First-principles data

At the HSE06 level, BeHg3Te4 (P-43m) shows a calculated band gap of 0.97 eV. At the PBEsol level, a film with its surfaces parallel to the (100) planes of BaCoSi₂ (ca. 10 Å thick, in the ordered crystal's own setting, outermost Ba sites occupied by La) shows a calculated band gap of 0.00 eV. According to HSE12s, Ta₄AlSi (I422, No. 97) has a calculated band gap of 0.00 eV. According to HSE06, the (100) surface of In₂GaPSb₂ (I-4m2, No. 119) (8.7 Å thick film) has a calculated band gap of 1.14 eV. According to PBEsol, the (101) surface of La₂Sc₄Ge₃O₂ (I4/mmm, No. 139) (4.2 Å thick film) has a calculated band gap of 0.00 eV. At the optB88-vdW level, the (110) surface of CaSn₂S₃ (I4/mmm, No. 139) (8.6 Å thick film) shows a calculated band gap of 0.81 eV. According to PBEsol+DMFT, a film with its surfaces parallel to the (001) planes of NiAu (thickness t ≈ 14 Å) has a calculated band gap of 0.00 eV. At the PBEsol level, W₃B (Cmcm, No. 63) shows a calculated band gap of 0.00 eV. At the HSE06 level, the (010) surface of MnAl₂ (Fddd, No. 70) (3.9 Å thick film) shows a calculated band gap of 0.00 eV. At the GW (G₀W₀@r2SCAN) level, MgV₂O₆ (C2/m, No. 12) shows a calculated band gap of 4.73 eV. According to HSE12s, the (100) surface of VFePtPd (I-4m2) (3.8 Å film) has a calculated band gap of 0.00 eV. At the HISS level, the (100) surface of B₅As₃Sb₂ (C2, No. 5) (11.7 Å thick film) shows a calculated band gap of 0.86 eV.